## Ba3SrPBr5 (Imm2)
DFT (r2SCAN) results
remark: doubtful
hole conductivity effective mass (directional harmonic mean): 5.720 mₑ

## IrIn2 (Fm-3m), (110) surface, 8.9 Å film
DFT (LDA) results
remark: doubtful: it includes the strain energy of another functional's geometry
surface energy σ: 1.19 J m⁻²

## Ba2ZnSn (P21/m), (010) surface, 9.6 Å film
DFT (PBEsol) results
E_vac − E_VBM: 1.60 eV

## Heusler Co2MnGa (Fm-3m, cubic)
DFT (r2SCAN) results
DOS within ~0.4 eV of E_F: 0.735 states/eV per atom
spin polarization near E_F: 15.88 %
max. atomic spin moment m_s: 2.977 μ_B
experiment: ordered moment = 3 μB (L21, for Mn)